{"compound": "NiOZr₃", "space_group": "No. 63", "method": "HISS", "theoretical E_gap [eV]": 0.00}
{"compound": "LaPtSbO6", "space_group": "P312", "system": "-0.8% biaxial strain in the (0001) plane", "method": "TASK", "theoretical E_gap [eV]": 3.07}
{"compound": "Cu₂NbTa₂W", "space_group": "No. 65", "method": "HSE06 hybrid DFT", "theoretical E_gap [eV]": 0.00}
{"compound": "Ga₄InP₂Sb₃", "space_group": "No. 119", "system": "on the lattice of InGa4P2As3", "method": "HSE06 hybrid DFT", "remark": "doubtful: a control may not isolate what it is meant to, or may not be quite as described", "theoretical E_gap [eV]": 0.96}
{"compound": "Cl₆Cs₂RbRh", "space_group": "No. 225", "system": "+4.5% shear strain between [110] and [001]", "method": "DFT (PBEsol)", "theoretical E_gap [eV]": 1.73}
{"compound": "Ga₂MgN₄Si", "space_group": "No. 121", "system": "at 3 GPa", "method": "GW (G0W0@r2SCAN)", "theoretical E_gap [eV]": 4.72}
{"compound": "IMnO₂Sb", "space_group": "No. 11", "method": "PBEsol+DMFT", "remark": "not the ground state", "theoretical E_gap [eV]": 3.25}
{"compound": "CsCl-type CoSi", "system": "-2.25% biaxial strain in the (001) plane", "method": "DFT (PBEsol)", "theoretical E_gap [eV]": 0.00}
{"compound": "As₃BGaIn", "space_group": "No. 44", "method": "LAK", "theoretical E_gap [eV]": 0.60}
{"compound": "AgCu₈", "space_group": "No. 139", "system": "+0.8% biaxial strain in the (001) plane", "method": "DFT (PBEsol)", "theoretical E_gap [eV]": 0.00}
{"compound": "HgHfI6", "space_group": "R-3", "method": "HSE06 hybrid DFT", "theoretical E_gap [eV]": 1.46}
{"compound": "Cd₂MgO₃", "space_group": "No. 156", "method": "vdW-DF", "theoretical E_gap [eV]": 0.47}